HSE06 on r²SCAN geometries gives an In atom (neighbours O at 2.09, 2.12, 2.17, 2.24 and 2.25 Å; nearest metal Ga at 2.97 Å; 6.62 Å from the defect) at an O vacancy holding one H (charge 0; as H on metal; the missing O was bonded to 2 In and 2 Zn; nearest metals Zn at 1.9 Å, In at 2.3 Å, In at 2.3 Å, Zn at 2.5 Å and Zn at 3.1 Å) in a-In–Ga–Zn–O with cation ratio In:Ga:Zn = 3:1:1 (remark: not checked against measurements; a learned potential made the glass; it may ionize in a larger cell; this method's Ga and In couplings were 30 to 70% too small in two measured radicals; the isotropic part lacks core polarization; this form is never the stable one in HSE06) a ¹¹⁵In isotropic hyperfine coupling constant of 83.0 MHz, a smallest-magnitude principal value of the ¹¹⁵In hyperfine tensor of 82.0 MHz, a principal ¹¹⁵In hyperfine coupling constant of intermediate magnitude of 82.0 MHz and a principal value of A(¹¹⁵In) with the largest magnitude of 85.0 MHz. PBEsol gives the band of the Ge-Cl stretch of Cl bonded to Ge (one mode per cell) at the reacting site before the step MoO2Cl* → MoO2* + Cl* (earlier: MoO2Cl2 dissociates at its bond to Cl) on p(2×2) buckled-dimer reconstruction of clean Ge(100) (1.3 nm² per periodic cell) (remark: not checked against measurements; rough, from few k-points) an infrared intensity per cell, sum of the two in-plane polarizations of 16 km/mol.